First-principles data

Pt2Ni3B2 (C2/m), neutral Ni vacancy (4-fold site), 35-atom cell, from the pure elements / HSE06 (remark: doubtful: it includes the strain energy of another functional's geometry) / energy of formation 0.86 eV
palladium silver oxide (PdAgO3) (Cmmm, no. 65), neutral Ag on the Pd site (Ag_{Pd}), supercell size: 30 atoms, reference: pure elements / HSE06 (remark: doubtful: it includes the strain energy of another functional's geometry) / energy of formation 2.38 eV
YScN2 (Pmm2), neutral Sc-on-Y antisite (site 3 of 4), 32-atom cell, from the pure elements / mBEEF (remark: doubtful: it includes the strain energy of another functional's geometry) / energy of formation -0.32 eV
CdGa5Al5O16 (Cm), neutral O vacancy (site 1 of 12), 27-atom cell, from the pure elements / r2SCAN / energy of formation 4.27 eV
HfZrAu2 (P4mm), neutral O interstitial, 32-atom cell, from the pure elements / r2SCAN+rVV10 (remark: doubtful: it includes the strain energy of another functional's geometry) / energy of formation -5.31 eV
intermetallic Pt3Cu5 (R-3m, no. 166), neutral Pt vacancy defect (Vac_{Pt}), 32-atom supercell, Cu-rich conditions / PBEsol / energy of formation 1.68 eV
In3N2P (R3), neutral N-on-P antisite (site 2 of 2), 24-atom cell, from the pure elements / rev-vdW-DF2 (remark: doubtful: it includes the strain energy of another functional's geometry) / energy of formation -0.25 eV
intermetallic YZr3Al8 (P3m1, no. 156), neutral Al vacancy defect (Vac_{Al}) (site 2 of 4), supercell size: 36 atoms, reference: pure elements / PBEsol / energy of formation 2.49 eV